First-principles data

HSE06-D3(BJ)//r2SCAN+rVV10 run on GaF₃(01-12) carrying one additional GaF₃ formula unit, reaction Ga* + 3 F* + 2 Zn(C2H5)2(g) → GaF(C2H5)2(g) + 2 ZnF(C2H5)(g) at the added Ga atom (originally bonded to 6 F), surface unit cell of 2.01 nm² (remark: r2SCAN+rVV10 missed its lab check on which materials etch) finished: overall reaction energy, normalized per atom removed = 1.61 eV
r2SCAN run on zinc-blende GaP [F-43m], Ti on Ga's site, charge +1 finished: mean QTAIM charge q(P) of 4 atoms 2.4 Å from the centre of the defect = -0.96 e, mean QTAIM charge q(Ga) of 12 atoms 3.9 Å from the centre of the defect = 0.80 e
RPBE//rev-vdW-DF2 run on the reaction H2* + Cl* → HCl* + H* on Al/Cu-terminated η2-CuAl(001) (axes b < c < a) finished: Ea relative to separately adsorbed reactants = 1.81 eV
HSE06-D3(BJ)//r2SCAN+rVV10 run on LaCl₃ (10-10), reaction La* + 3 Cl* + 2 H(Me2amd)(g) → La vacancy + LaCl(Me2amd)2(g) + 2 HCl(g) (Me2amd = N,N'-dimethylacetamidinate) at a top La atom (originally bonded to 8 Cl), surface unit cell of 1.96 nm² (remark: r2SCAN+rVV10 missed its lab check on which materials etch) finished: overall reaction energy, normalized per atom removed = 5.80 eV
HSE06 run on oxygen vacancy near the a-SiO₂/β-Ga₂O₃(010) interface, 3.7 Å from interface 1 on the β-Ga₂O₃ side, 3-fold Ga-coordinated site (remark: one site in one model; a metastable level; this method missed its lab check; includes rebonding) finished: vertical level above valence band of β-Ga2O3 (charge +1 to 0) = 4.16 eV, reorganization energy in the final charge state, q = +1 → 0 = 1.34 eV, vertical level above valence band of β-Ga2O3 (charge 0 to +1) = 0.85 eV, reorganization energy in the final charge state, q = 0 → +1 = 1.97 eV, 1D configuration coordinate offset ΔQ, charge states +1/0 = 9.3 amu^½ Å
PBEsol run on a single Hf adatom on monolayer 1T-SnS2 (remark: the same calculation in r2SCAN+rVV10 missed its lab check on metal adatoms) finished: adsorption energy relative to the free atom (negative = bound) = -7.252 eV
HSE06 run on 4H-SiC [P63mc], Al on Si's site next to B on Si's site, 4H polytype, charge -1, spin 1/2, on the hexagonal site of Si and the quasi-cubic site of Si, about Cs symmetry, nucleus: C with 4 Si at 1.88 to 1.89 Å, 2.95 Å from the atom with the most spin finished: smallest-magnitude principal component of the carbon-13 HFC tensor = 9.34 MHz, principal ¹³C hyperfine coupling constant of intermediate magnitude = 9.61 MHz, largest-magnitude principal component of the carbon-13 HFC tensor = 21.5 MHz, core-polarization correction to the ¹³C Fermi-contact hyperfine coupling = -4.04 MHz
ωB97M-V//r2SCAN+rVV10 run on RuCp2 adsorbed on α-cristobalite SiO2(101) with 4.9 Cl per nm², coverage 0.61 × 10¹⁴ cm⁻², molecular state (remark: not checked against measurements) finished: adsorption energy, negative when adsorption is favourable = -0.55 eV
RPBE//rev-vdW-DF2 run on reaction Pt(MeCp)(CH3)3(g) + 41/2 O3(g) → Pt(s) + 9 CO2(g) + 11/2 H2(g) + 41/2 O2(g) + 5/2 H2O(g) (remark: this method missed its lab check, putting depositions too far uphill) finished: ΔE_elec of reaction = -71.31 eV, Gibbs free energy of reaction at 200 °C and 1 bar partial pressure of each gas = -82.09 eV, Gibbs free energy of reaction at 300 °C and 1 bar partial pressure of each gas = -84.22 eV, Gibbs free energy of reaction at 400 °C and 1 bar partial pressure of each gas = -86.31 eV
ωB97M-V/C-PCM//B3LYP-D4 run on the aqueous cleavage of the Sc-O bond of Sc(OH)2(H2O)-OSc(OH)2(H2O) (a cluster model of Sc2O3) by H3PO4, 3 further explicit waters, etchant at 1 mol/L, a path on which the metal first binds the new group (remark: this method missed its lab check; includes the metal's uptake of water; the metal may hold too few waters; forms with a further bridge, which can be much lower, were left out) finished: free energy of the Sc–O bond-forming transition state TS1 relative to the isolated reactants at 25 °C = -123.7 kJ/mol, free energy of the second transition state (Sc–O bond breaking and hydrogen transfer) with respect to the isolated reactants at 25 °C = -129.9 kJ/mol, ΔG(separated reactants → product complex) at 25 °C = -131.2 kJ/mol
HSE06 ΔSCF on r2SCAN+rVV10 geometries run on β-Si₃N₄ (0001) surface without adsorbates, F atom (in F3W; bonded to W; one of 2 alike) of the adsorbed product of the step WF5* → WF4* + F* (earlier: WF6 dissociates at its bond to F), adsorption density 0.67 nm⁻² (remark: its lab check passed, but had no case like this; the surface is metastable, as it has a lower form; the product may have lower forms; less sure, as electrons probably drifted into a level that the hole pulls down) finished: F 1s binding energy (referenced to the vacuum level of the adsorbate-free surface, calibrated to one measured line) = 689.75 eV
r2SCAN run on Zn solute at the Σ7(321)[-111] STGB of fcc Ir, solute coverage of one atom per 0.83 nm² (remark: not checked against measurements) finished: FS segregation energy with the solute in its most stable site on either fracture surface, substitutional site in bulk Ir as zero (negative = bound) = -1.51 eV
r2SCAN run on α-Al₂O₃, substitutional lanthanum on the aluminum site paired with the hydrogen interstitial, charge state +1 (remark: such values missed their lab check) finished: O 1s binding energy shift relative to defect-free bulk in the initial-state approximation (single atom 1.0 Å from the defect centre) = 2.09 eV, O 1s binding energy shift relative to defect-free bulk in the initial-state approximation (single atom 2.0 Å from the defect centre) = 0.09 eV, O 1s binding energy shift relative to defect-free bulk in the initial-state approximation (single atom 2.3 Å from the defect centre) = 0.07 eV, O 1s binding energy shift relative to defect-free bulk in the initial-state approximation (single atom 2.4 Å from the defect centre) = 0.12 eV, O 1s binding energy shift relative to defect-free bulk in the initial-state approximation (single atom 2.7 Å from the defect centre) = 0.40 eV, O 1s binding energy shift from the defect-free crystal in the initial-state approximation, for one atom 2.8 Å from the defect centre (lower value of 2 site types at this distance) = 0.02 eV
PBEsol ΔSCF on r2SCAN+rVV10 geometries run on Si(100)-(2×1), with one OH and one H on each dimer, and every OH on the same side of the row, surface O atom (bonded to H and Si, and to Si of the adsorbate; donating an H bond to O; level with the adsorbate-free surface's top heavy atom) beside intact adsorbed SiF2, coverage 0.85 per nm² (remark: its lab check passed, but had no case like this; the surface is metastable, as it has a lower form; at best metastable, as a reacted form is lower) finished: O 1s binding energy (referenced to the vacuum level of the adsorbate-free surface, calibrated to one measured line) = 537.62 eV
PBE0-D3(BJ)/SMD//B3LYP-D4 run on breaking of the Ta-O bond in a cluster model of Ta₂O₅, TaO(OH)₂-OTaO(OH)₂, on reaction with F⁻ in the aqueous phase, +1 explicit H₂O, etchant 1 mol/L, metal coordinates the incoming group first (remark: this method missed its lab check; in ωB97M-V/SMD it lies below a neighboring minimum, so is no barrier from that side; includes the metal's uptake of water; the metal may hold too few waters; with so few waters the separated reactants lie too high, so the etchant seems too reactive; forms with a further bridge, which can be much lower, were left out) finished: free energy of the Ta–F bond-forming transition state TS1 relative to the isolated reactants at 25 °C = -39.9 kJ/mol
r2SCAN run on amorphous InGaZnO_x (In/Ga/Zn molar ratio 10/1/1), O atom (bonded to 3 In and 1 Zn; 3.74 Å from the defect) at an O vacancy holding two H (charge 0; as two H on metals; the missing O was bonded to 2 In and 1 Ga; nearest metals In at 1.8 Å, In at 2.1 Å, Ga at 2.9 Å, In at 3.2 Å and In at 3.5 Å) (remark: such values missed their lab check; a learned potential made the glass) finished: ¹⁷O quadrupolar coupling constant C_Q = 2.40 MHz, quadrupole asymmetry parameter η = 0.31
r2SCAN-D4/SMD//B3LYP-D4 run on the aqueous cleavage of the Si-N bond of Si(NHSiH3)(OH)2-NHSiH3 (a cluster model of silicon nitride) by HO2⁻ (keeping its O-O bond), 3 further explicit waters, etchant at 1 mol/L, associative path (remark: this method missed its lab check; ωB97M-V's Si-N barriers are far below those from measured etch rates) finished: ΔG‡ at 25 °C (maximum rise in G from the reactants or any prior minimum) = 53.9 kJ/mol, base-10 logarithm of the per-bond Eyring rate in s⁻¹ at 25 °C and an etchant concentration of 1 mol L⁻¹ = 3.4
r2SCAN ΔSCF on HSE06 geometries run on SiO2 on Si3N4, O atom (bonded to 3 Si at 1.76 to 1.83 Å; 4.3 Å from the defect's centre; 1.6 Å into the amorphous SiO2 from the interface) at an O vacancy (charge +2; 0.2 Å into the amorphous SiO2 from the interface) in a stack (remark: atoms' shifts narrowly missed their lab check; one small model of the interface; the defect has rebonded away from its first site) finished: O 1s core-level shift with respect to the mean binding energy in the interior of a-SiO₂ without the defect = 2.39 eV
HSE06 run on regular Si atom (as a self-trapping site) near the interface of nitrided SiO2 on Si(001), 2.8 Å into the amorphous SiO2 from interface 1, at a site bonded to 2 N + 2 O, Fermi level at the VBM of Si (remark: one site in one model; not checked against measurements) finished: formation energy for charge 0 with the neutral as-built site as zero = 0.00 eV
PBEsol run on hydroxylated m-HfO₂(-111) with 2.3 terminal and 2.3 bridging OH groups per nm², band of the Hf-O stretch of O bonded to three Hf and Si (one mode per cell) at the reacting site after the step O-H* + SiCl4 → O-SiCl3* + HCl, 1.3 nm² supercell (remark: the product may have lower forms) finished: average length of the stretching bonds = 2.303 Å
PBEsol ΔSCF on r2SCAN+rVV10 geometries run on AlN(10-10), with one OH on each top Al and one H on each top N, surface Al atom (bonded to 3 N, and to 2 F of the adsorbate; 1.6 Å below the adsorbate-free surface's top heavy atom) beside reacted WF6 (turned into F6OW (with O from the slab, on Al)), coverage 1.08 per nm² (remark: its lab check passed, but had no case like this; the surface is metastable, as it has a lower form; its calibration, in a metal, may not carry over; other products may be lower) finished: Al 2p3/2 binding energy (referenced to the vacuum level of the adsorbate-free surface, calibrated to one measured line) = 79.01 eV
r2SCAN run on tetragonal (P42/nmc) ZrO₂:Lu with Lu at a cation-site fraction of 6.25% and compensating V_O at an O-site fraction of 1.56%, coherent with the (111) plane of the polar phase at 0% biaxial strain, in its own most stable orientation, one SQS supercell (Zr₃₀Lu₂O₆₃) (remark: the same calculation in r2SCAN+rVV10 missed its lab check) finished: energy relative to the polar orthorhombic Pca2_1 film = 10.1 meV per formula unit
PBEsol ΔSCF on r2SCAN geometries run on amorphous SiO2 between TiN(001) electrodes with 1.7 more O per nm², O atom (bonded to 2 Si at 1.57 to 1.59 Å with an angle of 154°; 2.5 Å from the defect's centre; 3.4 Å into the amorphous SiO2 from the electrode's outer plane) at interstitial O (1.8 Å into the amorphous SiO2 from the electrode's outer plane) in a stack (remark: atoms' shifts narrowly missed their lab check; one small model of the interface; the shift's zero is unsure by a few tenths of an eV) finished: shift in the oxygen 1s core-electron binding energy from its mean between 3 and 5.5 Å from the metal in defect-free amorphous SiO₂ = -0.31 eV, initial-state contribution to the O 1s core-level shift relative to the average line 3 to 5.5 Å from the metal in defect-free amorphous SiO₂ = -0.58 eV, O 1s ΔBE, final-state part (ref. mean line 3–5.5 Å from the metal in defect-free a-SiO₂) = 0.27 eV
r2SCAN+rVV10 run on fully H-terminated diamond(111), one H per top-layer C, Mo atom (in ClMoO2; bonded to 2 O and Cl, and to C of the surface) of the adsorbed product of the step C-H* + MoO2Cl2 → C-MoO2Cl* + HCl, adsorption density 1.14 nm⁻² (remark: the product may have lower forms) finished: internuclear distance of the molybdenum-oxygen bond = 1.68 Å, internuclear distance of the molybdenum-chlorine bond = 2.29 Å, Mo(adsorbate)-C(surface) bond distance = 2.25 Å, z − z(top heavy atom of the adsorbate-free surface) = 2.3 Å